Calculated properties

Task: estimate the r²SCAN result for an electron trapped by its own lattice distortion in gahnite (zinc aluminate) (remark: no self-trapped carrier was found).
Answer: self-trapping energy 0.00 eV

Q: What does r2SCAN+rVV10 give for an electron trapped by its own lattice distortion in titanium(IV) sulfide (TiS₂) (R-3m, no. 166) (remark: no self-trapped carrier was found)?
A: The self-trapping energy is 0.00 eV.